DFT results

diamond cubic Si, substitutional Mo (Mo_Si), charge -1, spin 1/2, about D2d symmetry, nucleus: Si with 4 Si at 2.35 to 2.36 Å, 7.71 Å from the atom with the most spin, mean of 4 alike | DD-PBE0 on HSE06 geometries | site spin magnetisation (Voronoi-cell integration) 0.002 electrons